Calculated properties

GaAs (F-43m) with Ge on 6.25% of the Ga sites (1.4×10²¹ cm⁻³), periodic array of neutral dopants, at the undoped r2SCAN lattice, no spin-orbit coupling
functional: TASK on r2SCAN geometries
remark: not checked against measurements
theoretical band gap of the undoped host: 1.537 eV

cubic RuAl (No. 221), W_Ru defect
functional: RPBE
remark: not checked against measurements
formation energy relative to that of W's most stable site (extreme Ru-rich limit, where a native defect costs no energy): 3.08 eV
formation energy relative to that of W's most stable site (extreme Al-rich limit, where a native defect costs no energy): 1.00 eV
formation energy relative to that of W's most stable site (chemical potentials midway between their two extremes): 2.04 eV

amorphous InGaZnO4 cooled from the melt at 270 K/ps, Zn atom (bonded to 4 O; 3.90 Å from the defect) at interstitial H (charge -1; as H on metal; nearest metals Zn at 1.7 Å, In at 1.8 Å, Ga at 2.5 Å, Zn at 3.3 Å and Zn at 3.3 Å)
functional: HSE06 on r2SCAN geometries
remark: such values missed their lab check; a learned potential made the glass; usually not the lowest form at this charge
quadrupole coupling C_Q of ⁶⁷Zn: 25.3 MHz

hydroxylated α-cristobalite SiO2(101) (4.9 OH/nm², single silanols), etch step (*O)3SiF + CF2(g) → (*O)2SiF-CF2-*O (CF2 inserting into the Si-O back bond), 1.63 nm² surface cell
functional: transition-state theory on rev-vdW-DF2//r2SCAN+rVV10
remark: r2SCAN+rVV10 missed its lab check on barriers
log10 of the rate of crossing the barrier in s⁻¹ (from the gas at 1 Torr, per free site, 25 °C): -5.5
log10 of the rate of crossing the barrier in s⁻¹ (from the gas at 1 Torr, per free site, 250 °C): -2.8
log10 of the rate of crossing the barrier in s⁻¹ (from the gas at 1 Torr, per free site, 600 °C): -1.2
log10 of the rate constant of crossing the barrier in s⁻¹ (from the adsorbed state, 25 °C): -0.6
log10 of the rate constant of crossing the barrier in s⁻¹ (from the adsorbed state, 250 °C): 4.4
log10 of the rate constant of crossing the barrier in s⁻¹ (from the adsorbed state, 600 °C): 7.1